Calculations on CdI2-type SnSe₂ (uniaxial strain ε = +1% along [112̄0]) with PBE+D3(BJ) yield a minimum optical phonon frequency ω_min at the Γ point (imaginary modes negative) of 123.3 cm^-1. With r2SCAN meta-GGA, we obtain for D022 VAl3 in I4/mmm (+1.2% biaxial strain in the (001) plane) a minimum optical phonon frequency ω_min at the Γ point (imaginary modes negative) of 224.1 cm^-1. With DFT-LDA, we obtain for MoAg in P6̄m2 a minimum optical phonon frequency ω_min at the Γ point (imaginary modes negative) of 100.6 cm^-1. Calculations on alpha-quartz SiO₂ (uniaxial strain ε = -3.6% along [0001]) with DFT (PBE) yield a minimum optical phonon frequency ω_min at the Γ point (imaginary modes negative) of 116.1 cm^-1 and a mean high-frequency relative permittivity of 2.451. As measured, unstrained SiO2 (α-quartz, P3121) has an electronic permittivity of 2.4.